Calculated properties

| crystal | symmetry | case | theory | remark | result | experimental value |
|---|---|---|---|---|---|---|
| Sr (strontium) | Im-3m, #229 | (110) surface, film thickness 9.9 Å | GGA-PBEsol | - | surface energy σ 0.40 J/m2 | - |
| CoNbO4(100) surface | C2/m, #12 | film thickness 5.8 Å | PBEsol+U | - | E_vac − E_CBM 6.42 eV | - |
| fluorite-type nickel disilicide(110) surface | - | film thickness 9.6 Å | r²SCAN | - | density of electronic states g(E) within roughly 0.2 eV on either side of the Fermi level 0.289 states/eV per atom | - |
| HfNb2CN2(001) surface | Immm, #71 | film thickness 18.8 Å | GGA-PBE | - | density of electronic states g(E) within roughly 0.2 eV on either side of the Fermi level 0.411 states/eV per atom | - |
| PtPdNi2 | Pmmm | (110) surface, 6.5 Å film | r²SCAN | doubtful: it includes the strain energy of another functional's geometry | surface energy σ 1.66 J/m2 | - |
| Ta2O5 (tantalum pentoxide) | Cmmm, #65 | H_O (site 1 of 3), substituted fraction x = 1/20 | GGA-PBEsol | - | unit cell dimension a 3.836 angstrom; b-axis length 12.99 angstrom; c 3.860 angstrom; avg. dopant–NN distance (2 neighbors) 1.967 angstrom; per-atom volume change ΔV/V0 -0.539 % | - |
| GaS (gallium(II) sulfide) | - | S_Ga⁰ in a sheet, 36-atom host supercell | GGA-PBE | - | net μ_spin per cell 1 Bohr magnetons; maximum local spin moment 0.274 Bohr magnetons | - |
| TaPO5 | C2/c, #15 | As_P, substituted fraction x = 1/4 | GGA-PBEsol | - | energy of substitution 4.14 eV | - |
| Pt5S2Se8 | C2/m, #12 | 2D slab, 1 monolayer | r²SCAN | - | E_vac − E_CBM 4.42 eV | - |
| HfGeSi4N8 | I-4, #82 | Li_i⁰, 28-atom supercell, referenced to the pure elements | GGA-PBEsol | - | E_form 1.94 eV | - |
| tetragonal zirconia(100) surface | - | film thickness 7.2 Å | vdW-DF-cx | - | E_vac − E_CBM 2.60 eV | ZrO2 (phase not stated): electron affinity 2.4 eV |
| Li2Ga2SO3 | Pc | - | SevenNet-0 (machine-learned potential) | - | bulk modulus B0 58 GPa | - |